Calculated properties

amorphous Fe<sub>0.75</sub>B<sub>0.25</sub> by r2SCAN meta-GGA (remark: a learned potential made the glass) => harmonic lattice specific heat C<sub>V</sub> at 100 K 0.227 J/g·K, harmonic lattice specific heat C<sub>V</sub> at 150 K 0.331 J/g·K, harmonic lattice specific heat C<sub>V</sub> at 200 K 0.397 J/g·K, harmonic lattice specific heat C<sub>V</sub> at 250 K 0.440 J/g·K, harmonic lattice specific heat C<sub>V</sub> at 300 K 0.469 J/g·K, harmonic lattice specific heat C<sub>V</sub> at 400 K 0.503 J/g·K
amorphous O<sub>0.6</sub>Y<sub>0.4</sub>, Zr atom occupying an Y site (ZrY), mean of the individual site values by HSE06 hybrid DFT (remark: this method failed its lab check; a learned potential made the glass; the carrier often lies away from the defect) => trap level E<sub>t</sub> − E<sub>v</sub> (+1/−1) 4.77 eV, trap depth E<sub>c</sub> − E<sub>t</sub> (+1/−1) 0.43 eV
amorphous As<sub>0.15</sub>Te<sub>0.34</sub>Se<sub>0.51</sub> by r²SCAN+rVV10 (remark: a learned potential made the glass; this method failed its lab check; its conductivities tend to be low) => thermal conductivity at 600 K from Allen-Feldman theory 0.140 W/(m·K)
amorphous Ge<sub>0.19</sub>As<sub>0.14</sub>Te<sub>0.322</sub>Se<sub>0.348</sub> by a learned potential => specific mass 4.661 g/cm³, total atomic number density 30.235 atoms/nm³, average coordination number 2.562